r²SCAN ΔSCF run on A-type La2O3, point defect Hf_La, charge +1, on the O site with 4 La at 2.37 to 2.45 Å, atom: O with 4 La at 2.30 to 2.57 Å and 3 O at 2.85 to 2.87 Å, part of the defect (remark: such values missed their lab check) finished: O 1s XPS chemical shift vs. the mean of all oxygen sites in the defect-free crystal = -0.03 eV, initial-state contribution to the O 1s core-level shift relative to the average over O sites in the perfect crystal = -0.19 eV, final-state term of the O 1s CLS (referenced to the mean of all O sites in the defect-free bulk) = 0.16 eV
HSE06 ΔSCF on r²SCAN geometries run on a-In-Ga-O (cation ratio In:Ga = 1:1), O atom (neighbours Ga at 1.85 Å (which has 4 O), In at 2.15 Å (5 O), In at 2.22 Å (6 O), In at 2.23 Å (5 O); 1.47 Å from the defect) at an O vacancy (charge +2; the missing O was bonded to 3 In and 1 Ga; nearest metals In at 2.0 Å, In at 2.1 Å, Ga at 2.3 Å, In at 2.5 Å and Ga at 3.3 Å) (remark: not checked against measurements; a learned potential made the glass; without the cell's charged background, about 0.2 eV higher per unit of positive charge) finished: O 1s core-level binding energy shift relative to the O average in the defect-free film = 0.57 eV
LAK ΔSCF on r²SCAN geometries run on a-In-Zn-O (cation ratio In:Zn = 1:1), O atom (of a hydroxyl; neighbours Zn at 2.05 Å (which has 5 O), Zn at 2.05 Å (4 O); H at 0.974 Å; 0.97 Å from the defect) at interstitial H (charge -1; as a hydroxyl; nearest metals Zn at 2.5 Å, Zn at 2.7 Å, In at 2.8 Å, In at 2.8 Å and In at 3.0 Å) (remark: a learned potential made the glass; it may ionize in a larger cell; metals trap two of the electrons, and in HSE06 such forms are almost never as stable as charge +1; without the cell's charged background, about 0.2 eV higher per unit of positive charge) finished: O 1s core-level binding energy shift relative to the O average in the defect-free film = 0.28 eV
HSE06 ΔSCF on r²SCAN geometries run on a-In-Zn-O (cation ratio In:Zn = 1:5), O atom (neighbours Zn at 1.98 Å (which has 4 O), In at 2.05 Å (4 O), In at 2.07 Å (5 O); 2.35 Å from the defect) at an O vacancy (charge +2; the missing O was bonded to 2 In and 2 Zn; nearest metals In at 2.4 Å, In at 2.5 Å, Zn at 2.6 Å, Zn at 2.6 Å and Zn at 3.4 Å) (remark: not checked against measurements; a learned potential made the glass; without the cell's charged background, about 0.2 eV higher per unit of positive charge) finished: O 1s core-level binding energy shift relative to the O average in the defect-free film = 0.45 eV
r²SCAN ΔSCF on HSE06 geometries run on amorphous HfO2 on amorphous In2O3, O atom (bonded to 1 H at 0.97 Å and 2 In at 2.10 to 2.22 Å; bonded to the added H; 3.0 Å into the amorphous In2O3 from the interface) at Al on In's site with added H (charge +1; 3.5 Å into the amorphous In2O3 from the interface) in a stack (remark: atoms' shifts narrowly missed their lab check; one small model of the interface; includes a wider rearrangement of the stack) finished: O 1s core-level shift relative to the same atom in the defect-free structure = 2.07 eV
r²SCAN ΔSCF run on a-In-Zn-O (cation ratio In:Zn = 1:2), O atom (of a hydroxyl; neighbours In at 2.15 Å (which has 6 O), In at 2.16 Å (5 O); H at 1.005 Å; 1.01 Å from the defect) at interstitial H (charge +1; as a hydroxyl; nearest metals Zn at 2.2 Å, In at 2.5 Å, In at 2.7 Å, Zn at 2.8 Å and Zn at 2.9 Å) (remark: a learned potential made the glass; without the cell's charged background, about 0.2 eV higher per unit of positive charge) finished: O 1s core-level binding energy shift relative to the O average in the defect-free film = 0.76 eV
r²SCAN ΔSCF on HSE06 geometries run on GaN(1-100)–SiO2 interface structure, O atom (bonded to 2 Si at 1.63 to 1.64 Å with an angle of 140°; 4.7 Å from the defect's centre; 5.3 Å into the amorphous SiO2 from the interface) at an O vacancy (charge 0; 4.3 Å into the amorphous SiO2 from the interface) in a stack (remark: atoms' shifts narrowly missed their lab check; one small model of the interface) finished: O 1s core-level shift relative to the same atom in the defect-free structure = -0.06 eV
PBEsol ΔSCF on r²SCAN+rVV10 geometries run on α-cristobalite SiO2 (101) with silanol number αOH = 4.9 nm⁻² (single silanols), O atom (in Cl3HMoO2; bonded to O and Mo) of the adsorbed product of the step O-MoCl4* + H2O2 → O-MoCl3(OOH)* + HCl (earlier: MoCl5 binds at O-H and loses Cl as HCl), θ = 0.61 nm⁻² (remark: not checked against measurements; the product may have lower forms; less sure, as electrons probably drifted into a level that the hole pulls down) finished: shift in oxygen 1s binding energy from that of oxygen bonded to hydrogen and oxygen in H2O2 vapor = -1.72 eV
LAK ΔSCF on r²SCAN geometries run on a-In2O3, O atom (of a hydroxyl; neighbours In at 2.15 Å (which has 5 O), In at 2.17 Å (5 O); H at 0.974 Å; 0.97 Å from the defect) at interstitial H (charge -1; as a hydroxyl; nearest metals In at 2.6 Å, In at 2.7 Å, In at 2.9 Å, In at 3.2 Å and In at 3.2 Å) (remark: a learned potential made the glass; metals trap two of the electrons, and in HSE06 such forms are almost never as stable as charge +1; includes a lasting rearrangement of the glass; without the cell's charged background, about 0.2 eV higher per unit of positive charge) finished: O 1s core-level binding energy shift relative to the O average in the defect-free film = 1.22 eV
r²SCAN ΔSCF run on amorphous mixed oxide of indium, gallium and zinc in the atomic proportions 2:3:1, O atom (of those within 4 Å) whose 1s level changes most at an O vacancy (charge +2) (remark: not checked against measurements; a learned potential made the glass; without the cell's charged background, about 0.2 eV higher per unit of positive charge; some sites include a lasting rearrangement of the glass) finished: average O 1s binding energy shift of the 4 O atoms coordinated by 1 In, 2 Ga and 1 Zn, with respect to the O average in the defect-free film = 0.39 eV
r²SCAN ΔSCF run on amorphous In-Ga-Zn oxide (In:Ga:Zn = 10:1:1), O atom (neighbours Zn at 1.92 Å (which has 4 O), In at 2.05 Å (5 O), In at 2.15 Å (6 O); 3.11 Å from the defect) at an O vacancy holding two H (charge 0; as two H on metals; the missing O was bonded to 2 Ga and 1 Zn; nearest metals Ga at 1.6 Å, Ga at 2.1 Å, Zn at 2.1 Å, Ga at 3.2 Å and In at 3.5 Å) (remark: not checked against measurements; a learned potential made the glass; includes a lasting rearrangement of the glass) finished: O 1s core-level binding energy shift relative to the O average in the defect-free film = -0.29 eV
HSE06 ΔSCF on r²SCAN geometries run on amorphous InGaZnO4, O atom (of a hydroxyl; neighbours Zn at 2.03 Å (which has 4 O), Zn at 2.07 Å (5 O), In at 2.35 Å (6 O); H at 0.970 Å; 0.97 Å from the defect) at interstitial H (charge +1; as a hydroxyl; nearest metals In at 2.5 Å, Zn at 2.5 Å, Zn at 2.5 Å, Ga at 2.8 Å and Zn at 3.1 Å) (remark: a learned potential made the glass; without the cell's charged background, about 0.2 eV higher per unit of positive charge) finished: O 1s core-level binding energy shift relative to the O average in the defect-free film = 2.10 eV
r²SCAN ΔSCF run on C-type Y2O3, V_O–Hf_Y pair, charge +1, on the Y site with 6 O at 2.25 to 2.33 Å, atom: O with 1 Hf at 2.09 Å and 3 Y at 2.30 to 2.37 Å, 2.1 Å from the defect (remark: such values missed their lab check) finished: ΔBE(O 1s) vs. defect-free bulk = 0.54 eV, initial-state term of ΔEB(O 1s) (defective minus perfect crystal) = 0.68 eV, final-state term of the O 1s CLS (referenced to the defect-free bulk) = -0.14 eV
LAK ΔSCF on r²SCAN geometries run on amorphous mixed oxide of indium, gallium and zinc in the atomic proportions 3:2:1, O atom (neighbours Ga at 1.93 Å (which has 4 O), In at 2.17 Å (5 O), In at 2.19 Å (5 O), In at 2.20 Å (5 O); 3.79 Å from the defect) at an O vacancy holding one H (charge +1; as H on metal; the missing O was bonded to 3 In; nearest metals In at 2.0 Å, In at 2.5 Å, In at 3.2 Å, In at 3.3 Å and Ga at 3.5 Å) (remark: not checked against measurements; a learned potential made the glass; without the cell's charged background, about 0.2 eV higher per unit of positive charge) finished: O 1s core-level binding energy shift relative to the O average in the defect-free film = 0.62 eV
HSE06 ΔSCF on r²SCAN+rVV10 geometries run on hydroxylated monoclinic ZrO2(-111) surface (4.5 bridging OH/nm²), O atom (in C11H19O2; bonded to C, and to Zr of the surface; accepting an H bond from O; one of 2 alike) of reacted 2,2,6,6-tetramethyl-3,5-heptanedione (enol) (split into C11H19O2 (on Zr) and H (on O)), θ = 0.56 nm⁻² (remark: not checked against measurements; other products may be lower) finished: core-level O 1s binding-energy shift (relative to O bonded to C in gaseous Hthd) = -0.69 eV
HSE06 ΔSCF run on GaN(0001)–Al2O3 interface structure, O atom (bonded to 3 Al at 1.73 to 1.86 Å; 3.0 Å from the defect's centre; 2.9 Å into the amorphous Al2O3 from the interface at the Ga face (0001) of GaN) at an O vacancy with added H (charge +1; 0.7 Å into the amorphous Al2O3 from the interface at the Ga face (0001) of GaN) in a stack (remark: atoms' shifts narrowly missed their lab check; one small model of the interface; the glass has partly ordered) finished: O 1s core-level shift relative to the same atom in the defect-free structure = 0.59 eV
r²SCAN ΔSCF on r²SCAN+rVV10 geometries run on hydroxylated monoclinic HfO2(001) surface (7.6 bridging OH/nm²), O atom (bonded to H and C, and to Hf of the surface; donating an H bond to O) of intact adsorbed EtOH, θ = 0.95 nm⁻² (remark: not checked against measurements) finished: O 1s XPS binding-energy shift relative to O bonded to H and C in gaseous ethanol = -0.24 eV, initial-state part of the O 1s shift (relative to O bonded to H and C in gaseous EtOH) = 1.74 eV, final-state (screening) part of the O 1s shift (relative to O bonded to H and C in gaseous EtOH) = -1.98 eV
PBEsol ΔSCF on r²SCAN+rVV10 geometries run on bare Co(0001), O atom (in Cl3OW; bonded to W, and to Co of the surface) of reacted WOCl4 (split into Cl3OW (on Co) and Cl (on Co)), coverage 1.19 per nm² (remark: not checked against measurements; other products may be lower) finished: ΔBE(O 1s) vs. O bonded to W in WOCl4(g) (adsorbate-free surface work function Φ added) = -3.28 eV
HSE06 ΔSCF run on (001) silicon with Hf0.5Zr0.5O2 over an interlayer of SiO2, O atom (bonded to 1 Si at 1.63 Å and 1 Hf at 1.97 Å with an angle of 142°; 0.8 Å from the defect's centre; 0.8 Å into the amorphous SiO2 from the SiO2/Hf0.5Zr0.5O2 interface nearest the channel's lower face) at an O vacancy (charge 0; 0.8 Å into the amorphous SiO2 from the SiO2/Hf0.5Zr0.5O2 interface nearest the channel's lower face) in a stack (remark: atoms' shifts narrowly missed their lab check; one small model of the interface; atoms move off their sites) finished: ΔEB(O 1s) relative to the average inside the defect-free amorphous SiO2 on the upper channel surface = -1.04 eV
PBEsol ΔSCF on r²SCAN+rVV10 geometries run on clean Si0.5Ge0.5(100)-p(2×2) with buckled dimers, O atom (bonded to O, and to Si of the surface) of intact adsorbed O3, θ = 0.82 nm⁻² (remark: not checked against measurements; one random arrangement of the alloy; at best metastable, as a reacted form is lower; less sure, as electrons probably drifted into a level that the hole pulls down) finished: O 1s binding energy shift relative to O bonded to O in gas-phase O3 = -5.71 eV
all-electron r²SCAN ΔSCF on r²SCAN+rVV10 geometries run on gaseous hydroxytrimethylsilane (SiMe3(OH)), O atom (bonded to H and Si), isolated, in vacuum finished: EB(O 1s) − EB(O 1s of O bonded to 2 H in gas-phase H2O) = -1.77 eV
r²SCAN ΔSCF run on amorphous Al2O3 layer contacted on both sides by Pt(111), O atom (bonded to 4 Al at 1.82 to 2.16 Å; 2.8 Å into the amorphous Al2O3 from the electrode's outer plane) in a stack (remark: atoms' shifts narrowly missed their lab check; one small model of the interface; the shift's zero is unsure by a few tenths of an eV) finished: EB − ⟨EB⟩ for O 1s (average taken in amorphous Al2O3, 3–5.5 Å from the metal) = -0.19 eV
r²SCAN ΔSCF on r²SCAN+rVV10 geometries run on bare α-Al2O3(0001), O atom (bonded to C and Ti) of intact adsorbed Ti(OMe)4, coverage 0.73 per nm² (remark: not checked against measurements) finished: core-level O 1s binding-energy shift (relative to O bonded to C and Ti in gaseous Ti(OMe)4) = -0.49 eV, initial-state part of the O 1s shift (relative to O bonded to C and Ti in gaseous Ti(OMe)4) = 0.68 eV, final-state (screening) part of the O 1s shift (relative to O bonded to C and Ti in gaseous Ti(OMe)4) = -1.17 eV
r²SCAN ΔSCF on HSE06+D3(BJ) geometries run on a-HfO2 on monolayer WS2, O atom (bonded to 3 Hf at 2.01 to 2.28 Å; 2.4 Å from the defect's centre; 3.7 Å into the amorphous HfO2 from the interface) at an O vacancy (charge +2; 2.1 Å into the amorphous HfO2 from the interface) in a stack (remark: atoms' shifts narrowly missed their lab check; one small model of the interface; includes a wider rearrangement of the stack) finished: O 1s core-level shift relative to the same atom in the defect-free structure = 0.76 eV
r²SCAN ΔSCF on HSE06 geometries run on (110) silicon with HfO2 over an interlayer of SiO2, O atom (bonded to 2 Si at 1.63 to 1.64 Å with an angle of 136°; 5.8 Å from the defect's centre; 1.5 Å into the amorphous SiO2 from the SiO2/HfO2 interface nearest the channel's lower face) at interstitial H (charge +1; 0.2 Å into the amorphous SiO2 from the SiO2/HfO2 interface nearest the channel's lower face) in a stack (remark: atoms' shifts narrowly missed their lab check; one small model of the interface) finished: ΔEB(O 1s) relative to the average inside the defect-free amorphous SiO2 on the upper channel surface = 0.26 eV
r²SCAN ΔSCF run on monoclinic HfO2(010) sandwiched between W(110) electrodes, O atom (bonded to 4 Hf at 2.12 to 2.29 Å; 4.0 Å from the defect's centre; 4.1 Å into the monoclinic HfO2(010) from the electrode's outer plane) at N on O's site (1.5 Å outside the electrode's outer plane) in a stack (remark: atoms' shifts narrowly missed their lab check; one small model of the interface; atoms move off their sites) finished: O 1s core-level shift relative to the same atom in the defect-free structure = -0.09 eV
RPBE ΔSCF on r²SCAN+rVV10 geometries run on bare Ru(0001) slab, O atom (bonded to H and C, and to Ru of the surface; donating an H bond to O) of intact adsorbed 2,2,6,6-tetramethyl-3,5-heptanedione (enol), θ = 0.63 nm⁻² (remark: not checked against measurements) finished: core-level O 1s binding-energy shift (relative to O bonded to H and C in gaseous Hthd, after adding the adsorbate-free surface's work function) = -1.33 eV